Computed values

- LiPdPtAs [P4/nmm]: DFT-r2SCAN formation energy -0.44 eV/atom
- Al1 Ba2 Li1 Sn2 [P4̄m2, No. 115]: DFT-PBE formation energy -0.56 eV/atom
- Bi1 Cu1 I4 [Imma, No. 74]: DFT-HSE06 formation energy -0.42 eV/atom
- F3 Hg1 [Ibam, No. 72]: r2SCAN+U formation energy -1.26 eV/atom
- B4 Mg1 Ni2 Sc3 [Pmmm, No. 47]: DFT-PBE formation energy -0.60 eV/atom
- Co1 Li1 Ni5 O8 [P1̄, No. 2]: DFT-r2SCAN formation energy -1.25 eV/atom
- C15 ZrV2 [Fd-3m]: DFT-r2SCAN formation energy 0.06 eV/atom
- Li3BeZn2As3 [Imm2]: DFT-r2SCAN formation energy -0.58 eV/atom
- AsS3 [C2]: r2SCAN+rVV10 formation energy -0.08 eV/atom
- Mn3 Pd11 [Cmmm, No. 65]: DFT-PBE formation energy -0.19 eV/atom
- B1 Nb2 Rh6 [P3̄m1, No. 164]: DFT-r2SCAN formation energy -0.51 eV/atom
- LaYPdTe2S [Cmcm]: DFT-r2SCAN formation energy -1.70 eV/atom
- Dy1 Li1 Pb1 [F4̄3m, No. 216]: DFT-r2SCAN formation energy -0.45 eV/atom
- Rb3CuO3 [Cmcm]: DFT-r2SCAN formation energy -1.13 eV/atom
- Al1 Ca1 O4 Y1 [C2/m, No. 12]: DFT-r2SCAN formation energy -3.51 eV/atom
- I2 La2 Os1 [P3̄m1, No. 164]: r2SCAN+rVV10 formation energy -0.90 eV/atom
- Na5LiSi2O7 [P1]: DFT-r2SCAN formation energy -2.39 eV/atom
- Cs1 Ga1 O2 [Cmce, No. 64]: DFT-r2SCAN formation energy -2.00 eV/atom
- CuBrCl [P21]: r2SCAN+rVV10 formation energy -0.58 eV/atom
- Ag2PS3 [P-31m]: r2SCANh formation energy -0.26 eV/atom
- Be1 O3 Si1 [Ibam, No. 72]: DFT-r2SCAN formation energy -2.94 eV/atom
- CrRh2Te4 [C2/m]: DFT-r2SCAN formation energy -0.43 eV/atom
- wurtzite BeTe: DFT-r2SCAN formation energy -0.46 eV/atom
- Ag1 Cr1 S4 Ti1 [P2/m, No. 10]: DFT-r2SCAN formation energy -1.05 eV/atom